* 4H-carborundum, S$_{C}$-C$_{i}$, 4H, charge state +1, S = 1/2, C(h) site, approx. C1 symmetry: HSE06 integrated spin density summed over all C sites 0.80 electrons, integrated spin density summed over all S sites 0.02 electrons, integrated spin density summed over all Si sites 0.18 electrons
* C (carbon) (space group #227), point defect Zr$_{C}$, defect charge -1, total spin 1/2, point symmetry close to D2d: HSE06 integrated spin density summed over all C sites 0.51 electrons, integrated spin density summed over all Zr sites 0.49 electrons
* HfO2 (space group Pca21), C on O's site next to F on O's site, charge +2, spin 1/2, on the O site with 3 Hf at a mean 2.10 Å and the O site with 3 Hf at a mean 2.10 Å, about C1 symmetry: DD-PBE0 on HSE06 geometries (remark: the electron may be partly the host's own) integrated spin density summed over all C sites 0.62 electrons, integrated spin density summed over all F sites 0.02 electrons, integrated spin density summed over all Hf sites 0.13 electrons, integrated spin density summed over all O sites 0.23 electrons